First-principles data

With DFT (PBE), we obtain for the (0001) surface of KMo3Te3 (P63/m) (4.6 Å film) (remark: doubtful: it includes the strain energy of another functional's geometry) a specific surface energy of 0.81 J m-2.
Calculations on the (010) WNbB2 surface (Amm2) (6.4 Å slab) with MACE-MPA-0 (machine-learned potential) yield a specific surface energy of 3.25 J m-2.
Calculations on the (110) chalcopyrite copper indium sulfide surface (I-42d) (3.9 Å slab) with DFT-LDA (remark: doubtful: it includes the strain energy of another functional's geometry) yield a specific surface energy of 0.64 J m-2.
Calculations on the (11-20) ordered Mg0.5Cd0.5Se surface (P3m1) (6.5 Å slab) with PBE+D3 (remark: doubtful: it includes the strain energy of another functional's geometry) yield a specific surface energy of 0.51 J m-2.
With PET-OMat-S (machine-learned potential), we obtain for the (0001) 4H-silver surface (16.3 Å slab) a specific surface energy of 0.69 J m-2. In experiments on Ag (Fm-3m), the mean surface energy is 1.14 J/m².
Calculations on a (110) slab of titanium dioxide (anatase) (6.7 Å slab) with PET-OMat-S (machine-learned potential) yield a specific surface energy of 1.21 J m-2. Measurements on TiO2 (anatase, I41/amd) find a mean surface energy of 0.74 J/m² (anhydrous surface).
Calculations on the (110) rocksalt titanium nitride surface (6.0 Å slab) with DFT (PBE) yield a specific surface energy of 2.69 J m-2.
Calculations on the (11-20) NiCo2Si6 surface (P-3m1) (5.7 Å slab) with rev-vdW-DF2 (remark: doubtful: it includes the strain energy of another functional's geometry) yield a specific surface energy of 1.84 J m-2.